{"compound": "CsTa26Nb4S4", "space_group": "I4/mmm", "method": "r²SCAN", "theoretical density [g/cm^3]": 13.15, "signed distance to the hull of all other phases (positive above) [meV atom⁻¹]": 9, "E_coh [eV per atom]": 7.30, "N(EF) [per eV per atom]": 0.87}
{"compound": "cubic NbAu7", "space_group": "Fm-3m, cubic", "method": "r²SCAN", "theoretical density [g/cm^3]": 17.18, "signed distance to the hull of all other phases (positive above) [meV atom⁻¹]": 181, "E_coh [eV per atom]": 3.68, "N(EF) [per eV per atom]": 0.55}
{"compound": "NaAgSi2O3Se2", "space_group": "P2", "method": "r²SCAN", "theoretical density [g/cm^3]": 3.49, "signed distance to the hull of all other phases (positive above) [meV atom⁻¹]": 73, "E_coh [eV per atom]": 4.79}
{"compound": "rhombohedral BaNbF6", "space_group": "R-3, rhombohedral", "method": "r²SCAN", "theoretical density [g/cm^3]": 4.85, "signed distance to the hull of all other phases (positive above) [meV atom⁻¹]": 42, "E_coh [eV per atom]": 5.38}
{"compound": "rhombohedral ScSiTe3", "space_group": "R-3, rhombohedral", "method": "r2SCAN+rVV10", "theoretical density [g/cm^3]": 4.96, "signed distance to the hull of all other phases (positive above) [meV atom⁻¹]": -47, "E_coh [eV per atom]": 4.11}
{"compound": "monoclinic In5Bi2", "space_group": "C2/m, monoclinic", "method": "r2SCAN+rVV10", "theoretical density [g/cm^3]": 8.36, "signed distance to the hull of all other phases (positive above) [meV atom⁻¹]": 63, "E_coh [eV per atom]": 2.58, "N(EF) [per eV per atom]": 0.49}
{"compound": "tetragonal MgAl3SnN5", "space_group": "I-4, tetragonal", "method": "r²SCAN", "theoretical density [g/cm^3]": 4.18, "signed distance to the hull of all other phases (positive above) [meV atom⁻¹]": 89, "E_coh [eV per atom]": 5.06}
{"compound": "triclinic LiGdAg3Ir3(SO4)8", "space_group": "P-1, triclinic", "method": "r²SCAN", "theoretical density [g/cm^3]": 5.04, "signed distance to the hull of all other phases (positive above) [meV atom⁻¹]": 26, "E_coh [eV per atom]": 4.47}
{"compound": "cubic MnCu4Sn", "space_group": "F-43m, cubic", "method": "r²SCAN", "theoretical density [g/cm^3]": 8.56, "signed distance to the hull of all other phases (positive above) [meV atom⁻¹]": 5, "E_coh [eV per atom]": 3.72, "N(EF) [per eV per atom]": 0.15}
{"compound": "V5S8", "space_group": "C2/m", "method": "GGA-PBEsol", "theoretical density [g/cm^3]": 4.21, "signed distance to the hull of all other phases (positive above) [meV atom⁻¹]": 50, "N(EF) [per eV per atom]": 0.51, "expt.": "density = 3.9 g/cm³ (single crystal, F2/m setting, measured density)"}
{"compound": "monoclinic NaSr4GaAs2Te3", "space_group": "C2/c, monoclinic", "method": "r2SCAN+rVV10", "theoretical density [g/cm^3]": 4.69, "signed distance to the hull of all other phases (positive above) [meV atom⁻¹]": 26, "E_coh [eV per atom]": 3.81}
{"compound": "monoclinic TiSn3O8", "space_group": "P2, monoclinic", "method": "r2SCAN+rVV10", "theoretical density [g/cm^3]": 6.47, "signed distance to the hull of all other phases (positive above) [meV atom⁻¹]": 25, "E_coh [eV per atom]": 5.46}
{"compound": "monoclinic Sr4Nd4Ga3AlO16", "space_group": "C2, monoclinic", "method": "rev-vdW-DF2", "theoretical density [g/cm^3]": 6.45}
{"compound": "tetragonal Zn3GeAs2S2", "space_group": "P-4m2, tetragonal", "method": "r²SCAN", "theoretical density [g/cm^3]": 4.76, "E_coh [eV per atom]": 3.05}
{"compound": "Co4PtB3", "space_group": "I4/mcm", "method": "r²SCAN", "theoretical density [g/cm^3]": 10.29, "E_coh [eV per atom]": 5.43, "N(EF) [per eV per atom]": 0.599}
{"compound": "monoclinic NaGa(PO4)F", "space_group": "C2/c, monoclinic", "method": "r²SCAN", "theoretical density [g/cm^3]": 3.95, "signed distance to the hull of all other phases (positive above) [meV atom⁻¹]": -7, "E_coh [eV per atom]": 4.95}
{"compound": "La3Ta3N8", "space_group": "P4/mmm", "method": "r²SCAN", "theoretical density [g/cm^3]": 8.98, "E_coh [eV per atom]": 6.85, "N(EF) [per eV per atom]": 0.039}
{"compound": "triclinic K4MgS3", "space_group": "P-1, triclinic", "method": "r2SCAN+rVV10", "theoretical density [g/cm^3]": 2.14, "signed distance to the hull of all other phases (positive above) [meV atom⁻¹]": 32, "E_coh [eV per atom]": 3.26}
{"compound": "tetragonal Zn3BeS4", "space_group": "I-42m, tetragonal", "method": "r2SCAN+rVV10", "theoretical density [g/cm^3]": 3.85, "signed distance to the hull of all other phases (positive above) [meV atom⁻¹]": 10, "E_coh [eV per atom]": 3.68}
{"compound": "monoclinic Sc5SbSe5", "space_group": "C2/m, monoclinic", "method": "r²SCAN", "theoretical density [g/cm^3]": 4.87, "signed distance to the hull of all other phases (positive above) [meV atom⁻¹]": 38, "E_coh [eV per atom]": 4.97, "N(EF) [per eV per atom]": 0.37}
{"compound": "VSeS", "space_group": "F-43m", "method": "r²SCAN", "theoretical density [g/cm^3]": 4.57, "E_coh [eV per atom]": 4.30, "N(EF) [per eV per atom]": 0.513}
{"compound": "orthorhombic Li2HgSiO4", "space_group": "Pnma, orthorhombic", "method": "r²SCAN", "theoretical density [g/cm^3]": 5.65, "signed distance to the hull of all other phases (positive above) [meV atom⁻¹]": 21, "E_coh [eV per atom]": 4.59}
{"compound": "trigonal Ni2CuB2", "space_group": "P-3m1, trigonal", "method": "r²SCAN", "theoretical density [g/cm^3]": 7.17, "signed distance to the hull of all other phases (positive above) [meV atom⁻¹]": 176, "E_coh [eV per atom]": 5.14, "N(EF) [per eV per atom]": 0.44}
{"compound": "orthorhombic BeSe", "space_group": "Pmmn, orthorhombic", "method": "r²SCAN", "theoretical density [g/cm^3]": 4.15, "signed distance to the hull of all other phases (positive above) [meV atom⁻¹]": 41, "E_coh [eV per atom]": 4.06, "expt.": "BeSe (F-43m): cohesive energy = 725 kJ/mol (heats of formation); BeSe (sphalerite, F-43m): density = 4.315 g/cm³"}